Computed values

hydroxylated monoclinic HfO₂ (1̄11) with terminal OH, bridging OH and H₂O densities of 2.3, 2.3 and 2.3 nm⁻² respectively, reaction O-H* + SiH2(NEt2)2 → O-SiH2(NEt2)* + HNEt2 (first ligand exchange), 1.31 nm² slab cell by RPBE//r²SCAN+rVV10 (remark: not checked against measurements) => adsorption energy of the reactant before it reacts (negative values mean binding) 0.57 eV, reaction energy at the most stable site found, from separated reactants to separated products 0.10 eV
OH-terminated α-cristobalite SiO₂(101) with 4.9 OH nm⁻² as single silanols, reaction Sn-O-H* + InMe3 → Sn-O-InMe2* + CH4 (next cycle's ligand exchange; following O-H* + SnCl4 → O-SnCl3* + HCl and then O-SnCl3* + H2O → O-SnCl2(OH)* + HCl and then O-SnCl2(OH)* + H2O → O-SnCl(OH)2* + HCl and then O-SnCl(OH)2* + H2O → O-Sn(OH)3* + HCl; the grafted Sn is bonded to one O and one OH of the surface), periodic cell with a 1.63 nm² cross section by HSE06-D3(BJ)//r²SCAN+rVV10 (remark: not checked against measurements; the starting surface has a lower form) => ΔE_ads of the pre-reaction complex (negative when bound) -0.98 eV
pristine Pt(111) surface, reaction Cu(acac)2 → Cu(acac)* + acac* (dissociative adsorption), 1.07 nm² slab cell by rev-vdW-DF2//r²SCAN+rVV10 (remark: not checked against measurements; its electronic state is in doubt) => adsorption energy of the reactant before it reacts (negative values mean binding) -2.25 eV
bare GaSb(110), reaction H2Se(g) → SeH* + H* (dissociative adsorption; SeH goes to the Ga atom and H to the Sb atom) at two bonded surface atoms (bare Ga and bare Sb), 1.58 nm² slab cell by r²SCAN+rVV10 (remark: not checked against measurements) => adsorption energy of the reactant before it reacts (negative values mean binding) -0.82 eV, ΔE_rxn from the separated reactants to the product -0.96 eV
otherwise H-covered Si(001)-2×1, reaction GeCl4(g) → GeCl3* + Cl* (dissociative adsorption) at neighbouring atoms of two dimers in one row (bare Si and bare Si), 2.36 nm² cell by RPBE//r²SCAN+rVV10 (remark: not checked against measurements) => adsorption energy of the reactant before it reacts (negative values mean binding) 0.22 eV, ΔE_rxn from the separated reactants to the product -2.43 eV
GaN(0001) at θ(Cl) = 0.75 ML with respect to top-layer Ga, ligand transfer Cl* + Hhfac → hfac* + HCl, which hands hfac to a top Ga atom (originally bonded to 3 N and 2 Cl), lateral cell area of 1.05 nm² by rev-vdW-DF2//r²SCAN+rVV10 (remark: not checked against measurements; the polar slab has an unscreened field) => ΔE_ads before reaction (negative if bound) -0.40 eV, ΔEr between separated reactants and separated products, surface in its lowest-lying structure found 0.64 eV
Si₀.₅Ge₀.₅(100)-(2×1):H (one H per dimer atom), etch step (*Ge)(*Si)(*SiH)GeF + HF(g) → (*Ge)(*Si)GeF2 + *SiH2 (HF breaking the Ge-Si dimer bond), at the reacting Ge, whose initial neighbours F, Si, Si and Ge sit at 1.77, 2.40, 2.46 and 2.44 Å, with cleavage of the 2.46 Å bond, lateral cell area 1.22 nm² by HSE06-D3(BJ)//r²SCAN+rVV10 with a ωB97M-V cluster correction (remark: not checked against measurements; one random arrangement of the alloy) => ΔE_ads prior to reaction (< 0 when bound) -0.50 eV, reaction energy ΔEr (product relative to isolated reactants) -0.77 eV
4H-SiC(0001), with one H on each top Si atom, etch step (*C)3Si• + CH2F2(g) → (*C)3SiF + CH2F(g) (the dangling bond taking F from CH2F2), 0.98 nm² cell by rev-vdW-DF2//r²SCAN+rVV10 (remark: not checked against measurements; on the hexagonally stacked one of this polytype's two terraces) => ΔE_ads prior to reaction (< 0 when bound) -0.14 eV, ΔE (separated reactants → separated products) -1.24 eV, final-state energy relative to the separated reactants (products still adsorbed) -1.38 eV, desorption energy of the gas-phase product 0.15 eV
anatase TiO₂(001) ALD starting surface with 4.7 terminal hydroxyls (OH) per nm², reaction O-H* + TiF4 → O-TiF3* + HF (first ligand exchange), 1.28 nm² slab cell by rev-vdW-DF2//r²SCAN+rVV10 (remark: not checked against measurements) => adsorption energy of the reactant before it reacts (negative values mean binding) -0.75 eV, ΔE_rxn from the separated reactants to the separated products -0.08 eV, reaction energy at the most stable site found, from separated reactants to separated products -0.15 eV, reaction energy excluding product desorption (separated reactants to adsorbed products) -0.47 eV, desorption energy of the gaseous product 0.39 eV
β-Si3N4(0001) with 6.0 NH2 and 6.0 NH per nm², reaction N-H* + Al(OMe)3 → N-Al(OMe)2* + MeOH (first ligand exchange), 1.50 nm² cell by HSE06-D3(BJ)//r²SCAN+rVV10 (remark: not checked against measurements) => ΔE_ads of the pre-reaction complex (negative when bound) -2.15 eV, ΔE_rxn (separated reactants → separated products) -0.94 eV, reaction energy from separated reactants to separated products at the most favorable site found -1.39 eV, energy change on going from infinitely separated reactants to surface-bound products, before any desorb -1.33 eV, desorption energy of the gas-phase product 0.39 eV
clean Ge(001)-2×1, reaction Si4H10(g) → Si2H5* + Si2H5* (dissociative adsorption; the two halves go to facing atoms of two dimer rows) at whichever two nearby dimer atoms give the lowest path (bare Ge and bare Ge), 2.56 nm² cell by HSE06-D3(BJ)//r²SCAN+rVV10 (remark: not checked against measurements) => adsorption energy of the reactant before it reacts (negative values mean binding) -1.26 eV, ΔE_rxn from the separated reactants to the product -2.05 eV, product energy referenced to the separated reactants, at the energetically preferred site found -2.32 eV
fluorinated bixbyite Y2O3(111), with 3.1 F per nm², ligand transfer F* + SiCl2(CH3)2 → Cl* + SiFCl(CH3)2, which hands Cl to a top Y atom (originally bonded to 3 O and 3 F), 1.94 nm² cell by r²SCAN+rVV10 (remark: not checked against measurements; the reagent may bind far more strongly at the surface's O) => ΔE_ads before reaction (negative if bound) -0.77 eV
bare InSb(110), reaction SiH4(g) → SiH3* + H* (dissociative adsorption; SiH3 goes to the Sb atom and H to the In atom) at two bonded surface atoms (bare In and bare Sb), 1.80 nm² slab cell by RPBE//r²SCAN+rVV10 (remark: not checked against measurements) => adsorption energy of the reactant before it reacts (negative values mean binding) 0.11 eV, ΔE_rxn from the separated reactants to the product 1.25 eV, product energy referenced to the separated reactants, at the energetically preferred site found 0.35 eV
hydroxylated monoclinic ZrO₂ (1̄11) surface with terminal OH, bridging OH and H₂O at 2.3, 2.3 and 2.3 nm⁻², etch step HF(g) → F (on 1 Zr) + H (on 1 O) (HF splitting its H-F bond, starting over Zr and O), periodic slab with a lateral area of 1.33 nm² by HSE06-D3(BJ)//r²SCAN+rVV10 (remark: not checked against measurements) => ΔE_ads prior to reaction (< 0 when bound) -0.77 eV, reaction energy ΔEr (product relative to isolated reactants) -1.59 eV, energy of the same dissociation from the separated reactants to its lowest product found, which may be bonded otherwise than in the equation -1.65 eV
MgCl2(10-14), ligand transfer Cl* + BBr3 → Br* + BClBr2, which hands Br to a top Mg atom (originally bonded to 5 Cl), 1.56 nm² cell by rev-vdW-DF2//r²SCAN+rVV10 (remark: not checked against measurements) => ΔE_ads before reaction (negative if bound) -0.55 eV, ΔE_rxn (separated reactants → separated products) -0.10 eV, E(adsorbed products) − E(separated reactants) -0.42 eV, product desorption energy 0.32 eV
fluorinated (0001)-oriented alpha-phase Al₂O₃, fluorine areal density 15.3×10¹⁴ cm⁻², ligand transfer F* + SnCl4 → Cl* + SnFCl3, which hands Cl to a top Al atom (originally bonded to 3 O and 3 F), lateral cell area of 1.37 nm² by rev-vdW-DF2//r²SCAN+rVV10 (remark: not checked against measurements) => ΔE_ads before reaction (negative if bound) -0.31 eV, ΔEr between separated reactants and separated products, surface in its lowest-lying structure found 1.43 eV
bare rutile SnO2(110), etch step Br2(g) → Br (on 1 O) + Br (on 1 Sn) (Br2 breaking its Br-Br bond), 1.29 nm² cell by HSE06-D3(BJ)//r²SCAN+rVV10 (remark: not checked against measurements; sensitive to the slab's thickness) => ΔE_ads prior to reaction (< 0 when bound) -1.04 eV, reaction energy ΔEr (product relative to isolated reactants) -1.32 eV
InN(0001)-(2×2)-In_ad, clean surface, reaction PH3(g) → PH2* + H* (dissociative adsorption; PH2 goes to the In rest atom and H to the In adatom) at an adatom and the nearest rest atom (bare In and bare In), 1.30 nm² slab cell by r²SCAN+rVV10 (remark: not checked against measurements; its electronic state is in doubt; the surface has already gained unpaired spins) => adsorption energy of the reactant before it reacts (negative values mean binding) -1.02 eV
CuCl(110), ligand transfer Cl* + HBr → Br* + HCl, which hands Br to a top Cu atom (originally bonded to 3 Cl), 1.60 nm² cell by rev-vdW-DF2//r²SCAN+rVV10 (remark: not checked against measurements; the whole slab distorted, so it may not be the real surface) => ΔE_ads before reaction (negative if bound) -0.29 eV, ΔE_rxn (separated reactants → separated products) -0.24 eV, E(adsorbed products) − E(separated reactants) -0.51 eV, product desorption energy 0.27 eV
HfF₄(100), ligand transfer F* + CH3COOH → CH3COO* + HF, which hands CH3COO to a top Hf atom (originally bonded to 6 F), lateral cell area of 1.52 nm² by rev-vdW-DF2//r²SCAN+rVV10 (remark: not checked against measurements) => ΔE_ads before reaction (negative if bound) -1.61 eV, E(adsorbed products) − E(separated reactants) -0.71 eV, ΔEr between separated reactants and separated products, surface in its lowest-lying structure found -0.62 eV
SnF₄(001), ligand transfer F* + BCl3 → Cl* + BFCl2, which hands Cl to a top Sn atom (originally bonded to 6 F; already with 2 Cl in place of as many F), lateral cell area of 1.65 nm² by HSE06-D3(BJ)//r²SCAN+rVV10 (remark: not checked against measurements) => ΔE_ads before reaction (negative if bound) -0.32 eV, E(adsorbed products) − E(separated reactants) 0.38 eV
LiF(100), ligand transfer F* + Hacac → acac* + HF, which hands acac to a top Li atom (originally bonded to 5 F), lateral cell area of 1.18 nm² by rev-vdW-DF2//r²SCAN+rVV10 (remark: not checked against measurements) => ΔE_ads before reaction (negative if bound) -0.50 eV
AlN(0001) surface with spectator H adatoms away from the reaction site, reaction GeH4(g) + NH2* → NH(GeH3)* + H2(g) (exchange with a surface group; the two bonds swap partners) at a surface Al atom, H-covered to 0.75 monolayer, next to an H-covered Al, 1.00 nm² periodic surface cell by RPBE//r²SCAN+rVV10 (remark: not checked against measurements; the surface rearranged as it relaxed) => adsorption energy of the reactant before it reacts (negative values mean binding) -0.25 eV, ΔE_rxn from the separated reactants to the separated products 0.61 eV, reaction energy excluding product desorption (separated reactants to adsorbed products) 0.51 eV, desorption energy of the gaseous product 0.10 eV
OH-terminated amorphous InGaZnO₄ (6.9 OH/nm²), reaction O-HfCl3* + H2O → O-HfCl2(OH)* + HCl (co-reactant's ligand exchange; following O-H* + HfCl4 → O-HfCl3* + HCl; the grafted Hf is bonded to one O and one OH of the surface), 1.16 nm² slab cell by r²SCAN+rVV10 (remark: not checked against measurements; one patch of a glass that a learned potential made; other bonds change too; the reference surface relaxed to a lower form) => adsorption energy of the reactant before it reacts (negative values mean binding) -1.24 eV, ΔE_rxn from the separated reactants to the separated products 0.34 eV, reaction energy excluding product desorption (separated reactants to adsorbed products) -0.27 eV, desorption energy of the gaseous product 0.61 eV
otherwise H-covered Ge(001)-2×1, reaction SiH2Cl2(g) → SiH2Cl* + Cl* (dissociative adsorption; SiH2Cl goes to the P atom and Cl to the Ge atom) at the two atoms of one dimer (bare Ge and bare P), 2.56 nm² cell by HSE06-D3(BJ)//r²SCAN+rVV10 with a ωB97M-V cluster correction (remark: not checked against measurements) => adsorption energy of the reactant before it reacts (negative values mean binding) -0.52 eV, ΔE_rxn from the separated reactants to the product -0.31 eV
fluorinated wurtzite ZnO(10-10), with 11.9 F per nm², ligand transfer F* + SiF2Cl2 → Cl* + SiF3Cl, which hands Cl to a top Zn atom (originally bonded to 4 F and 1 O), 1.34 nm² cell by rev-vdW-DF2//r²SCAN+rVV10 (remark: not checked against measurements; the surface is metastable, as it has a lower form) => ΔE_ads before reaction (negative if bound) -0.32 eV, ΔE_rxn (separated reactants → separated products) -1.03 eV, E(adsorbed products) − E(separated reactants) -1.30 eV, product desorption energy 0.27 eV